r2SCAN run on W3Ta8Mo [Immm], at 16 GPa finished: DOS within ~0.4 eV of EF = 0.852 states/eV per atom